Simulation summary

Q: What does ωB97M-V//ωB97X-D3(BJ) give for gaseous La(OH) (name: hydroxolanthanum) (remark: not checked against measurements)?
A: The first adiabatic ionization energy is 5.34 eV, the vertical electron affinity is 0.31 eV, the adiabatic electron affinity Eea is 0.34 eV and the VDE (anion) is 0.44 eV.

Q: What does r2SCAN-D4//ωB97X-D3(BJ) give for gaseous GeCl4(py) (name: tetrachloro(pyridine)germanium) (remark: not checked against measurements; DFT may falsely share the charge between the ion's pieces)?
A: The adiabatic ionization energy (AIE) with the cation as a loose complex of fragments is 8.56 eV.

Q: What does ωB97M-V//ωB97X-D3(BJ) give for gaseous GeCl3(NEtMe) (name: trichloro(ethylmethylamino)germane) (remark: not checked against measurements; the ion is at best metastable)?
A: The first adiabatic ionization energy is 8.35 eV.

Q: What does CCSD(T)//ωB97X-D3(BJ) give for gaseous Ti(NEt2) (name: (diethylamido)titanium) (remark: not checked against measurements; a ground state's spin is unsure)?
A: The adiabatic ionization energy (AIE) including structural rearrangement of the cation is 5.53 eV, the vertical electron affinity is 0.64 eV and the adiabatic electron affinity Eea is 0.83 eV.

Q: What does ωB97M-V//ωB97X-D3(BJ) give for gaseous GeF3(NH3) (name: amminetrifluorogermanium) (remark: not checked against measurements)?
A: The first adiabatic ionization energy is 6.99 eV.

Q: What does PBE0-D3(BJ)//ωB97X-D3(BJ) give for gaseous GeBrI3 (name: bromotriiodogermane) (remark: not checked against measurements)?
A: The adiabatic ionization energy (AIE) including structural rearrangement of the cation is 9.10 eV and the adiabatic electron affinity Eea is 2.68 eV.

Task: estimate the r2SCAN-D4//ωB97X-D3(BJ) result for gaseous Rh(CO)(NO) (name: carbonyl(nitrosyl)rhodium) (remark: not checked against measurements; the double hybrid and the other functionals disagree).
Answer: first adiabatic ionization energy 8.51 eV and adiabatic electron affinity Eea 1.29 eV

Task: estimate the B2GP-PLYP-D3(BJ)//ωB97X-D3(BJ) result for gaseous PH2F (name: fluorophosphine) (remark: not checked against measurements).
Answer: first adiabatic ionization energy 9.85 eV

Q: What does PBE0-D3(BJ)//ωB97X-D3(BJ) give for gaseous Sc(OH) (name: hydroxoscandium) (remark: not checked against measurements)?
A: The first adiabatic ionization energy is 6.10 eV, the vertical electron affinity is 0.47 eV, the adiabatic electron affinity Eea is 0.59 eV and the VDE (anion) is 0.72 eV.

Task: estimate the CCSD(T)//ωB97X-D3(BJ) result for gaseous GeFCl (name: chlorofluorogermylene) (remark: not checked against measurements).
Answer: first adiabatic ionization energy 10.76 eV, vertical electron affinity 0.90 eV, adiabatic electron affinity Eea 1.10 eV and VDE (anion) 1.34 eV

Task: estimate the r2SCAN-D4//ωB97X-D3(BJ) result for gaseous Hdmae (name: 2-dimethylaminoethanol).
Answer: first adiabatic ionization energy 7.34 eV

Task: estimate the ωB97M-V//ωB97X-D3(BJ) result for gaseous SnH(PMe3) (name: hydrido(trimethylphosphine)tin) (remark: not checked against measurements).
Answer: first adiabatic ionization energy 5.85 eV

Q: What does ωB97M-V//ωB97X-D3(BJ) give for gaseous ZrH2(SH) (name: dihydrido(sulfanyl)zirconium) (remark: not checked against measurements)?
A: The first adiabatic ionization energy is 7.18 eV.

Q: What does CCSD(T)//ωB97X-D3(BJ) give for gaseous SiCl3 (name: silicon trichloride)?
A: The first adiabatic ionization energy is 7.83 eV and the adiabatic electron affinity Eea is 2.92 eV.

Q: What does PBE0-D3(BJ)//ωB97X-D3(BJ) give for gaseous ScH (name: scandium monohydride) (remark: not checked against measurements; a ground state's spin is unsure)?
A: The first adiabatic ionization energy is 6.23 eV, the vertical electron affinity is 0.65 eV and the adiabatic electron affinity Eea is 0.74 eV.

Q: What does ωB97M-V//ωB97X-D3(BJ) give for gaseous Pd(NH2) (name: amidopalladium) (remark: not checked against measurements)?
A: The first adiabatic ionization energy is 7.75 eV.

Q: What does ωB97M-V//ωB97X-D3(BJ) give for gaseous CF3CFCHCH2 (remark: not checked against measurements)?
A: The first adiabatic ionization energy is 8.42 eV.

Task: estimate the r2SCAN-D4//ωB97X-D3(BJ) result for gaseous CF2ClCF2Cl (name: 1,2-dichlorotetrafluoroethane) (remark: not checked against measurements; DFT may falsely share the charge between the ion's pieces).
Answer: adiabatic ionization energy (the cation is much stretched) 11.01 eV

Q: What does PBE0-D3(BJ)//ωB97X-D3(BJ) give for gaseous InCl(OEt) (name: chloro(ethoxo)indium) (remark: not checked against measurements; the ion is at best metastable)?
A: The first adiabatic ionization energy is 7.56 eV.

Task: estimate the B2GP-PLYP-D3(BJ)//ωB97X-D3(BJ) result for gaseous Zr(NH2)(NMe2) (name: amido(dimethylamido)zirconium) (remark: not checked against measurements; a ground state's spin is unsure).
Answer: first adiabatic ionization energy 5.56 eV

Q: What does CCSD(T)//ωB97X-D3(BJ) give for gaseous LaCl3 (name: lanthanum trichloride) (remark: not checked against measurements)?
A: The first adiabatic ionization energy is 10.20 eV, the vertical electron affinity is 1.41 eV, the adiabatic electron affinity Eea is 1.49 eV and the VDE (anion) is 1.62 eV.

Task: estimate the PBE0-D3(BJ)//ωB97X-D3(BJ) result for gaseous CrOBr (name: bromooxochromium) (remark: not checked against measurements; a ground state's spin is unsure).
Answer: first adiabatic ionization energy 9.14 eV

Task: estimate the r2SCAN-D4//ωB97X-D3(BJ) result for gaseous CF2BrCF2Br (name: 1,2-dibromotetrafluoroethane).
Answer: first adiabatic ionization energy 10.21 eV

Task: estimate the PBE0-D3(BJ)//ωB97X-D3(BJ) result for gaseous Zn(tBu)2 (name: bis(tert-butyl)zinc) (remark: not checked against measurements).
Answer: first adiabatic ionization energy 7.04 eV